NaLi2MoF6 (sodium lithium molybdenum fluoride) (R-3, #148), -1.5% uniaxial strain along [0001]; MACE-MPA-0 (machine-learned potential); V/N: 12.9 Å3/atom